r2SCAN+rVV10 run on Tl3(BH4)Cl2 [P3m1] finished: mean refractive index change per unit pressure = 50.64 10⁻³ per GPa, max. AOFM for longitudinal acoustic waves = 183.4 10⁻¹⁵ s³/kg, max. Brillouin FOM (n⁷p²/ρv) = 1508.6 10⁻⁹ m² s/kg
r2SCAN+rVV10 run on orthorhombic LaPS4 [#58] finished: mean refractive index change per unit pressure = 35.91 10⁻³ per GPa, stress-optical constant C_max = 17.17 per TPa, max. AOFM for longitudinal acoustic waves = 69.26 10⁻¹⁵ s³/kg, max. Brillouin FOM (n⁷p²/ρv) = 1482 10⁻⁹ m² s/kg
r2SCAN+rVV10 run on chalcopyrite NaPN2 [I-42d] finished: mean refractive index change per unit pressure = -0.49 10⁻³ per GPa, stress-optical constant C_max = 8.26 per TPa, max. AOFM for longitudinal acoustic waves = 1.00 10⁻¹⁵ s³/kg, max. Brillouin FOM (n⁷p²/ρv) = 28.1 10⁻⁹ m² s/kg
r2SCAN+rVV10 run on orthorhombic CuCsO [#63] finished: mean refractive index change per unit pressure = 46.56 10⁻³ per GPa, stress-optical constant C_max = 79.4 per TPa, max. AOFM for longitudinal acoustic waves = 396.48 10⁻¹⁵ s³/kg, max. Brillouin FOM (n⁷p²/ρv) = 1587.2 10⁻⁹ m² s/kg
r2SCAN+rVV10 run on triclinic CsTl7Te4O12 [#1] finished: mean refractive index change per unit pressure = 68.89 10⁻³ per GPa, max. AOFM for longitudinal acoustic waves = 233.7 10⁻¹⁵ s³/kg, max. Brillouin FOM (n⁷p²/ρv) = 1097.2 10⁻⁹ m² s/kg
r2SCAN+rVV10 run on orthorhombic Ag2CsPS4 [#40] finished: mean refractive index change per unit pressure = 20.13 10⁻³ per GPa, stress-optical constant C_max = 33.15 per TPa, max. AOFM for longitudinal acoustic waves = 25.2 10⁻¹⁵ s³/kg, max. Brillouin FOM (n⁷p²/ρv) = 599.1 10⁻⁹ m² s/kg
r2SCAN+rVV10 run on CsNaSb2S4 [P2/c] finished: mean refractive index change per unit pressure = 63.47 10⁻³ per GPa, max. AOFM for longitudinal acoustic waves = 176.59 10⁻¹⁵ s³/kg, max. Brillouin FOM (n⁷p²/ρv) = 3161.5 10⁻⁹ m² s/kg
DFT (r2SCAN) run on Li2CN2 [I4/mmm] finished: mean refractive index change per unit pressure = 5.99 10⁻³ per GPa, stress-optical constant C_max = 42.18 per TPa, max. AOFM for longitudinal acoustic waves = 1.56 10⁻¹⁵ s³/kg, max. Brillouin FOM (n⁷p²/ρv) = 377.7 10⁻⁹ m² s/kg